[HSE06] Hf₄ON in I4₁md: calculated VBM–CBM gap = 0.00 eV
[r²SCAN] Ag3CuSe2 in Ibam: m*_DOS (electrons) = 0.28 m_e, CB effective density of states at 300 K = 3.7e+18 per cm³, energy offset of the second conduction band from the first = 0.82 eV, effective mass of holes = 1.0 m_e, mdh* = 2.3 m_e, valence band effective density of states Nv at 300 K = 8.5e+19 per cm³
[r²SCAN] BaCa(BO₃)F in Cm: Pugh ratio (K/G) = 3.21, vl = 5.17 km s⁻¹, transverse acoustic velocity = 2.42 km s⁻¹, mean sound velocity vm = 2.73 km s⁻¹, Debye temperature = 332 K, minimal lattice thermal conductivity (k_min) = 0.93 W/m·K
[r²SCAN] Ti₂CuH₂ in I4/mmm (remark: metallic, and in good metals electrons carry most of the heat): Pugh ratio (K/G) = 4.37, vl = 5.93 km s⁻¹, transverse acoustic velocity = 2.48 km s⁻¹, mean sound velocity vm = 2.81 km s⁻¹, Debye temperature = 388 K, minimal lattice thermal conductivity (k_min) = 1.3 W/m·K
[r²SCAN] ScRhPdAl in F-43m: intensity reflection coefficient at 450 nm = 38 %, intensity reflection coefficient at 550 nm = 33 %, intensity reflection coefficient at 633 nm = 52 %, intensity reflection coefficient at 650 nm = 55 %
[HSE06] Na₂EuF₆ in Amm2: calculated VBM–CBM gap = 0.00 eV
[r2SCAN+rVV10] TiAsSe4 in C2/m: C11 = 32.7 GPa, C12 = 27.6 GPa, C13 = 28.6 GPa, C22 = 90.8 GPa, C23 = 28.5 GPa, C33 = 93.1 GPa
[r²SCAN] CaPd6In in P-6m2: volume per atom = 16.6 A^3/atom
[r²SCAN] Ba2MgGa4Sn3 in P-4m2: Fermi-level density of states g(EF) in the presence of SOC = 0.34 per eV per atom
[r2SCAN+rVV10] SnGeSe3 in P21/c: mh* along b = 0.57 m_e, valence-band hole effective mass at an angle of 16° to c = 0.85 m_e, hole effective mass at 16° from the normal to the bc plane = 2.2 m_e
[r2SCAN+rVV10 shifted to the HSE06 gap] C5H11Cl2NO2PtS in P1: refractive index n (λ → ∞) = 1.79, high-frequency dielectric constant ε∞ = 3.21, refractive index at 589 nm = 1.82, Δn(λ → ∞) = 0.174, birefringence Δn at 589 nm = 0.192, Abbe's number = 35
[r²SCAN] MgMnRhCu in I-4m2: elastic shear modulus = 50.0 GPa, Young's modulus = 132 GPa, Poisson's coefficient ν = 0.32, calculated density = 7.24 g/cc, bulk modulus B = 123 GPa, A^U = 3.5
[r²SCAN] Nb₄SnB₂As in P-6m2: wavelength of the reflectance dip = 400 nm, reflectance at the dip minimum = 45 %
[HSE06] β-PdCl₂ in R-3: calculated lowest direct bandgap = 2.63 eV, calculated band-gap energy (incl. SOC) = 2.50 eV
[r2SCAN+rVV10] Cs₂Ag₂SnTe₄ in Fmm2: electron effective mass m* = 0.46 m_e
[r²SCAN] Ca₄GeN₄ in P2₁/c: C11 = 165 GPa, C12 = 56.3 GPa, C13 = 64.6 GPa, C22 = 184 GPa, C23 = 37.3 GPa, C33 = 156 GPa
[r²SCAN] HfTiZnIn in P4mm: ⟨ε2^inter⟩ (800–2500 nm) = 34
[r2SCAN+rVV10] VS₂ in R-3m: density of states at the Fermi level = 0.17 per eV per atom
[r2SCAN+U+rVV10] Rb3V2Cl9 in P63/mmc: m*_DOS (electrons) = 1.2 m_e, CB effective density of states at 300 K = 3.5e+19 per cm³, spacing of the two lowest conduction bands in the spin channel of the CBM = 0.00 eV, energy of the opposite-spin conduction band minimum above the CBM = 1.08 eV, effective mass of holes = 4.1 m_e, mdh* = 4.1 m_e
[r2SCAN+U] Rb₂UPuO₆ in Fm-3m: number of electrons in occupied 6d states per Pu atom = 1.4, normalized first moment of the occupied Pu 6d projected density of states about the VBM = -3.28 eV, number of electrons in occupied 5f states per Pu atom = 4.8, normalized first moment of the occupied Pu 5f projected density of states about the VBM = -1.42 eV, number of electrons in occupied 2p states per O atom = 4.7, normalized first moment of the occupied O 2p projected density of states about the VBM = -2.46 eV
[r²SCAN] Na₃Hg₂ in P4₂/mnm: interband imaginary permittivity ε″ at 3 eV = 6.0, interband imaginary permittivity ε″ at 5 eV = 2.5
[r²SCAN] Ce₂CmO₆ in P-3m1: net magnetic moment = 6 μB per formula unit, Js = 0.58 T, Fermi-level spin polarization = 100 %
[r²SCAN] YPd₆Au₆ in Immm: density of states at the Fermi level = 0.44 per eV per atom
[r²SCAN] BaAc₂PtO₅ in P4/mbm: m*_DOS (electrons) = 1.2 m_e, CB effective density of states at 300 K = 3.3e+19 per cm³, energy offset of the second conduction band from the first = 0.00 eV, effective mass of holes = 2.7 m_e, mdh* = 3.3 m_e, valence band effective density of states Nv at 300 K = 1.5e+20 per cm³
[r²SCAN] Li₃RuH₇ in P4₂/mnm: calculated VBM–CBM gap = 2.75 eV
[r2SCAN+rVV10] PdO₂ in P-3m1: m*_DOS (electrons) = 2.7 m_e, CB effective density of states at 300 K = 1.1e+20 per cm³, energy offset of the second conduction band from the first = 1.13 eV, effective mass of holes = 3.3 m_e, mdh* = 10 m_e, valence band effective density of states Nv at 300 K = 7.9e+20 per cm³
[r2SCAN+U] Zn₂Ta₂VO₈ in C2/c: electron effective mass m* = 3.30 m_e
[r²SCAN] LaHfRh in P4/nmm: interband imaginary permittivity ε″ at 3 eV = 15, interband imaginary permittivity ε″ at 5 eV = 9.6
[r2SCAN+rVV10 shifted to the HSE06 gap] C₁₂H₁₈N₄O in P-1: direct-transition absorption onset at α = 1 × 10⁴ cm⁻¹ = 5.83 eV, calculated absorption onset relative to the band gap = 0.06 eV, direct-transition absorption onset at α = 10 × 10⁴ cm⁻¹ = 5.84 eV, direct optical absorption coefficient α at λ = 589 nm = 0.00 per μm, limiting efficiency of a 0.5-micrometre-thick solar cell based on the direct absorption spectrum = 0.0 %
[r²SCAN] Y2Zn15Ga2 in R-3m: interband imaginary permittivity ε″ at 0.5 eV = 60, interband imaginary permittivity ε″ at 0.75 eV = 54, interband imaginary permittivity ε″ at 1 eV = 51, interband imaginary permittivity ε″ at 1.25 eV = 42, interband imaginary permittivity ε″ at 1.5 eV = 34, interband imaginary permittivity ε″ at 2 eV = 36
[r²SCAN] TiCuAu₄ in Pmmm (remark: metallic, and in good metals electrons carry most of the heat): Pugh ratio (K/G) = 4.46, vl = 3.61 km s⁻¹, transverse acoustic velocity = 1.50 km s⁻¹, mean sound velocity vm = 1.70 km s⁻¹, Debye temperature = 199 K, minimal lattice thermal conductivity (k_min) = 0.57 W/m·K
[r²SCAN] ErRhSi in Pnma: C11 = 240 GPa, C12 = 79.7 GPa, C13 = 102 GPa, C22 = 242 GPa, C23 = 120 GPa, C33 = 182 GPa